Computed values

| Formula | Symmetry | Method | Remark | Result |
|---|---|---|---|---|
| tetragonal Zr2Mn2CSi2 | I4/mmm | PET-OMat-S (machine-learned potential) | - | Voigt–Reuss–Hill shear modulus 93.55 GPa; modulus of elasticity (Hill average) 233.7 GPa; second-order elastic constant C11 282.1 GPa; second-order elastic constant C12 131.4 GPa; second-order elastic constant C13 67.01 GPa; second-order elastic constant C33 302.7 GPa |
| hexagonal InSr | P6_3/mmc | LDA | doubtful: it includes the strain energy of another functional's geometry | E_f -0.28 eV per atom |
| orthorhombic Na2RbCsSeS | Pmm2 | PBEsol | doubtful: it relaxed to a cell whose proportions differ from the given one's by over 8% | cell volume per atom 30.0 Å^3/atom |
| hexagonal SnIn2O | P6_3/mmc | PBEsol | - | cell volume per atom 20.1 Å^3/atom |